Calculated properties

CaBaAsI (R3m) by r2SCAN+rVV10 => electrons per atom (filled shells, Ba 5p) 6.0, band centre from the valence band top (filled shells, Ba 5p) -12.80 eV, electrons per atom (filled shells, As 4s) 1.8, band centre from the valence band top (filled shells, As 4s) -8.52 eV, electrons per atom (filled shells, As 4p) 5.0, band centre from the valence band top (filled shells, As 4p) -0.49 eV
Cs3NbTeS3 (R3m) by r2SCAN+rVV10 => electron mass (in the ab plane) 1.6 m_e, electron mass (along c) 1.0 m_e
BaAs₂P (C2/m) by r2SCAN+rVV10 => elastic constant (C44) 29.0 GPa, elastic constant (C55) 25.2 GPa, elastic constant (C66) 26.0 GPa, elastic constant (C15) -8.2 GPa, elastic constant (C25) -7.6 GPa, elastic constant (C35) 3.6 GPa
C₄H₁₂Cl₄Se₂Te (P2₁/c) by HSE06 hybrid DFT => theoretical least direct gap 2.36 eV, theoretical band gap with spin-orbit coupling 2.14 eV, theoretical least direct gap with spin-orbit coupling 2.14 eV
AgTlLi₂Cl₆ (R3) by r2SCAN meta-GGA => energy of formation -1.3 eV per atom
Ag₄Mg₅La (P4/mmm) by r2SCAN meta-GGA => mean Bader basin volume (La) 31.6 Å³, mean Bader basin volume (Mg) 9.3 Å³, mean Bader basin volume (Ag) 31.5 Å³
BaCrCoP2 (I-4m2) by r2SCAN meta-GGA => field gradient Vzz (Ba) -9.61 ×10²¹ V/m², field gradient's asymmetry (Ba) 0.00, quadrupole coupling size (Ba) 54.8 MHz, highest NQR line (Ba) 27.4 MHz, field gradient Vzz (Cr) 2.91 ×10²¹ V/m², field gradient's asymmetry (Cr) 0.00
V₂NbP (Cmcm) by r2SCAN meta-GGA => volume 14 Å³ per atom
Ru₄Ta₃Ti (Pmmm) by r2SCAN meta-GGA => energy of formation -0.5 eV per atom
BaHfAs₂O₈ (P3̄) by r2SCAN meta-GGA => mean Bader charge (Ba) 1.70 e, mean Bader charge (Hf) 2.82 e, mean Bader charge (As) 2.86 e, mean Bader charge (O) -1.28 e
Zr2InN (P63/mmc) by r2SCAN meta-GGA => resistivity times mean free path along worst axis 18.9 ×10⁻¹⁶ Ω m²
Rb₂EuC₂O₆ (R3̄m) by r2SCAN meta-GGA => other spins edge below the valence band top 3.97 eV, other spins edge above the conduction band bottom 0.22 eV